Crystal & Space group & Functional & Result \\
\hline
LiAuIn$_2$Se$_4$ & No. 121 & r²SCAN & r2SCAN E$_g$ w/o SOC 0.66 eV \\
ordered In$_{2.5}$Ga$_{0.5}$Sn & No. 55 & r²SCAN & reflectivity for light of wavelength 450 nm 90 %; reflectivity for light of wavelength 550 nm 89 %; reflectivity for light of wavelength 633 nm 88 %; reflectivity for light of wavelength 650 nm 89 % \\
In(IO$_3$)$_3$ & No. 148 & r2SCAN+rVV10 & electron effective mass in the ab plane 1.0 m_e; m$_e$*[001] 1.0 m_e \\
K$_2$BeH$_4$ & No. 62 & r2SCAN shifted to the HSE06 gap & RI at 589 nm (along a) 1.64; refractive index along the b axis at 589 nm 1.65; n (E ∥ c, λ = 589 nm) 1.65 \\
Mg4P6N12Te & I-43m & r²SCAN & density of states effective mass for electrons 0.45 m_e; effective conduction band density of states (300 K) 7.6e+18 per cm³; energy of the next conduction band above the lowest one 0.33 eV; hole mass 2.3 m_e; hole DOS effective mass 4.6 m_e; N$_v$ at 300 K 2.5e+20 per cm³ \\
RbLiTlF5 & C2/c & r²SCAN & hole effective mass at 5° from the normal to the bc plane 4.9 m_e; hole effective mass along b 15 m_e \\
BaRuIrSi$_2$ & No. 119 & r²SCAN & N(E$_F$) with SOC 0.34 per eV per atom \\
monoclinic Rb₃Ca₂US₆ & C2/m, monoclinic & HSE & theoretical VBM–CBM gap 2.92 eV \\